At the r²SCAN level, rhombohedral AuCs₃K₂P₂ (space group R-3m, rhombohedral) shows an effective mass of electrons of 0.56 mₑ.
At the LDA level, cubic HfNbO₆Pb₂ (space group Fm-3m, cubic) shows a volume per atom of 13.3 Å^3/atom.
According to GGA-PBEsol, orthorhombic AuGa₂Zn (space group Cmcm, orthorhombic) has an enthalpy of formation of -0.13 eV per atom.
According to r²SCAN, rhombohedral Ni₂SSe₂ (space group R-3m, rhombohedral) (external pressure of 3 GPa) has a DOS near E_F (about ±0.2 eV) of 0.589 states/eV per atom.
At the GGA-PBEsol level, hexagonal CoFePt (space group P6₃/mmc, hexagonal) (external pressure of 6 GPa) shows a calculated energy band gap of 0.00 eV.
At the PBEsol+SOC level, rhombohedral BiGaNi₂O₆ (space group R3, rhombohedral) shows a DOS near E_F (about ±0.2 eV) of 0.294 states/eV per atom, a maximum local spin moment of 1.288 μ_B and a largest orbital moment magnitude on any atom of 0.116 μ_B.
At the rVV10 level, 1T-SiTe₂ (space group P-3m1, trigonal) (uniaxial strain ∥ [1-100]: +1.2%) shows a DOS near E_F (about ±0.2 eV) of 0.533 states/eV per atom, an average Fermi velocity of 4.785 10⁵ m/s, a strain-induced change in total energy of 0.802 meV/atom and a uniaxial tensile stress (negative in compression) of 0.583 GPa.
At the HSE12 level, rhombohedral FeKO₃ (space group R-3, rhombohedral) shows a calculated E_g^dir of 2.642 eV and a maximum local spin moment of 3.052 μ_B.